With r²SCAN, we obtain for the Y₃Mg₂Au₃In(010) surface (Amm2) (top layer Au, then Y and, on the other side, top layer Mg, then YAuIn) a mean surface energy of 1.19 J/m² and a mean tensile surface stress averaged over directions of 0.8 N/m.
Calculations on CrNb₄S₈ (P6₃/mmc) with r²SCAN yield a formation energy of -1.31 eV per atom.
Calculations on CuNb₄Se₈ (C2/m) with r2SCAN+rVV10 yield a layer strain when freed of 0.0 %, a layer spacing in the crystal of 12.68 Å and a shortest contact between layers of 3.57 Å.
With r²SCAN, we obtain for a neutral vacancy on the B sublattice in Mn₃Co₂₀B₆ (Fm3̄m) (B-rich) a unrelaxed formation energy of 1.78 eV and a change of net moment of 3.1 μB.
Calculations on a random alloy of Mo₀.₆₄₁Sn₀.₃₅₉S₂ (R3m) with r2SCAN+rVV10 yield a mean nearest neighbour distances (Mo–S) of 2.43 Å and a mean nearest neighbour distances (Sn–S) of 2.60 Å.
Calculations on a vacancy on the Ge sublattice in ordered Ge₀.₂₅Si₀.₇₅ (P4̄m2) with r2SCAN with HSE06 band edges yield a unpaired electrons (charge 0) of 0.00 and a unpaired electrons (charge -1) of 1.
Calculations on the Zr₃Al₃C₅(0001) surface (P6₃/mmc) (top layer Al, then C) with r²SCAN yield a work function of 2.73 eV.
Calculations on a Sb atom occupying a Sn lattice site in ordered Cu₂Cd₀.₅Zn₀.₅SnS₄ (P4̄2m) (site 1d at 0.5 0.5 0, in the growth that favours it most) with r2SCAN with HSE06 band edges yield a formation energy with Fermi level at valence band top (charge +1) of 0.27 eV, a formation energy with Fermi level at valence band top (charge 0) of 0.97 eV and a formation energy with Fermi level at valence band top (charge -1) of 2.03 eV.
Calculations on Mg on Hf's site next to Y on Zr's site in HfZrO4 (Pc) (an ordered alloy) with HSE (remark: the host may rearrange around Mg_Hf–Y_Zr(0); the host may rearrange around Mg_Hf(+1); a lower state of Mg_Hf(+1) may be missing) yield a binding energy (positive if they attract) (Mg_Hf(+1) + Y_Zr(-1) → Mg_Hf–Y_Zr(0)) of 0.74 eV.
With r²SCAN, we obtain for the Au₂Be(101) surface (I4/mmm) (top layer half a plane of Be, then Au) a work function of 4.60 eV.
With r2SCAN with HSE06 band edges, we obtain for a C atom occupying a N lattice site in ZnAl₂GeN₄ (I4̄2m) (in equilibrium with the phases into which the crystal would decompose) a formation energy with Fermi level at valence band top (charge +3) of 2.73 eV, a formation energy with Fermi level at valence band top (charge +2) of 2.65 eV, a formation energy with Fermi level at valence band top (charge +1) of 2.71 eV, a formation energy with Fermi level at valence band top (charge 0) of 3.34 eV and a formation energy with Fermi level at valence band top (charge -1) of 5.24 eV.
Calculations on a vacancy on the Sr sublattice in tetragonal SrTiO₃ (I4/mcm) (in the growth that favours it most) with r2SCAN with HSE06 band edges (remark: further charges may be stable; By its imaginary polar vibration the perfect crystal would distort at 0 K, and these numbers are for the undistorted form) yield a formation energy with Fermi level at valence band top (charge +2) of 2.57 eV, a formation energy with Fermi level at valence band top (charge +1) of 3.09 eV, a formation energy with Fermi level at valence band top (charge 0) of 3.83 eV and a formation energy with Fermi level at valence band top (charge -2) of 4.58 eV.
With r2SCAN with HSE06 band edges, we obtain for a vacancy on the Ge sublattice in GeS₂ (I4̄2d) (in the growth that favours it most) (remark: further charges may be stable) a formation energy with Fermi level at valence band top (charge -4) of 14.29 eV.
Calculations on a random alloy of Sr₄Hf₁.₁₄₃Ti₁.₈₅₇O₁₀ (I4/mmm) with r²SCAN yield a volume of 13.3 Å³ per atom.
With HSE, we obtain for the Sr₆Te₃SeS₂(101̄) surface (C2/m) (top layer Sr₆Te₃SeS₂, then Sr₆Te₃SeS₂, from the bulk band edges) an ionization energy of 4.66 eV.
Calculations on antisite Mg on the Ge sublattice in post-perovskite MgGeO₃ (in the growth that favours it most) with r2SCAN with HSE06 band edges (remark: further charges may be stable) yield a formation energy with Fermi level in mid gap of 1.31 eV.
Calculations on a vacancy on the F sublattice in LiHo₃Ge₂O₈F₂ (C2/c) with r2SCAN with HSE06 band edges (remark: further charges may be stable) yield an emission width at 300 K (hole capture at charge 0) of 0.67 eV.
With r2SCAN+U, we obtain for a neutral vacancy on the Fe sublattice in Sr₂FeO₄ (I4/mmm) (Fe-rich) a unrelaxed formation energy of 8.17 eV and a change of net moment of -8 μB.
With r2SCAN with HSE06 band edges, we obtain for a vacancy on the Ba sublattice in Ba₃SrSb₂O₉ (P1̄) (site 2i at 0.36 0.68 0.6) a unpaired electrons (charge +1) of 1, a unpaired electrons (charge 0) of 0.00, a unpaired electrons (charge -1) of 1 and a unpaired electrons (charge -2) of 0.00.
With r²SCAN, we obtain for the (10-10) surface of La3PdAl3Ge2 (P-62m) (ending in La over Ge) a tensile surface stress averaged over directions of 0.9 N/m.
With r2SCAN+rVV10 with HSE06 band edges, we obtain for a Cl atom occupying a S lattice site in Ba₂P₂S₆ (P2₁/c) (site 4e at 0.14 0.21 0.96) a unpaired electrons (charge +1) of 0.00, a unpaired electrons (charge 0) of 1 and a unpaired electrons (charge -1) of 0.00.
With HSE, we obtain for a vacancy on the Si sublattice in monoclinic SiAs (site 4i at 0.37 0 0.59) (remark: further charges may be stable) a transition level above valence band (0/-1) of 0.77 eV, a transition level below conduction band (0/-1) of 0.76 eV, a transition level above valence band (-1/-2) of 0.86 eV and a transition level below conduction band (-1/-2) of 0.66 eV.
With HSE, we obtain for a vacancy on the In sublattice in InAlTe₃ (Cc) a transition level above valence band (+1/0) of 0.38 eV, a transition level below conduction band (+1/0) of 1.22 eV, a transition level above valence band (0/-1) of 0.48 eV, a transition level below conduction band (0/-1) of 1.12 eV, a transition level above valence band (-1/-2) of 1.16 eV and a transition level below conduction band (-1/-2) of 0.44 eV.
With r²SCAN, we obtain for a neutral vacancy on the Ba sublattice in Ba₃Ti₂O₇ (Fmm2) (site 8c at 0 0.18 0.0, Ba-rich) a unrelaxed formation energy of 9.67 eV and a change of net moment of 2 μB.